Calculated properties

crystal & space group & method & result \\
\hline
SrIrCu2 & R3m & DFT (r2SCAN) & heat of formation -0.1 eV per atom \\
YCoGe2 & Cmcm & DFT (r2SCAN) & σ$_{abs}$/V for a small spherical nanoparticle in water at λ = 400–700 nm 15 μm²/μm³; σ$_{abs}$/V for a small spherical nanoparticle in water at λ = 700–1350 nm 8.5 μm²/μm³ \\